Computed values

## monoclinic hafnium(IV) oxide, (La<sub>Hf</sub> + F<sub>O</sub>) complex, charge -1, spin 1/2, on the O site with 3 Hf at a mean 2.08 Å, about C1 symmetry, nucleus: Hf with 6 O at 2.07 to 2.28 Å and 1 F at 2.12 Å, with the most spin
r2SCAN on HSE06 geometries results
remark: this charge is never the stable one
net unpaired spin inside the atomic Voronoi polyhedron: 0.277 electrons